{"compound": "Mg10Mn2V3O15", "space_group": "Cm", "method": "r2SCAN+U", "maximum local magnetic moment [μB]": 4.17, "energy of the lowest non-ferromagnetic order relative to the ferromagnetic state [meV per magnetic atom]": -137}
{"compound": "triclinic F4 Pt1 Ti1", "space_group": "#2", "method": "r2SCAN+U", "remark": "the magnetic order is undecided", "maximum local magnetic moment [μB]": 0.52, "saturation magnetisation μ_0M_s [T]": 0.02, "magnitude of the spin polarisation P at the Fermi energy [%]": 32, "energy of the lowest non-ferromagnetic order relative to the ferromagnetic state [meV per magnetic atom]": 0.0}
{"compound": "tetragonal Si3 V2 Zn1", "space_group": "#123", "method": "r2SCAN", "maximum local magnetic moment [μB]": 1.47, "saturation magnetisation μ_0M_s [T]": 0.00, "magnitude of the spin polarisation P at the Fermi energy [%]": 0.00, "energy of the lowest non-ferromagnetic order relative to the ferromagnetic state [meV per magnetic atom]": -74}
{"compound": "monoclinic F7 Mn2 Mo1", "space_group": "#4", "method": "r2SCAN+U", "maximum local magnetic moment [μB]": 4.13, "saturation magnetisation μ_0M_s [T]": 0.00, "energy of the lowest non-ferromagnetic order relative to the ferromagnetic state [meV per magnetic atom]": -13}